First-principles data

* cuprite Cu2O, (001) biaxial strain, ε = +1.6%: RPBE elastic strain energy 0.529 meV per atom, ⟨σ_∥⟩ (tension positive) 0.328 GPa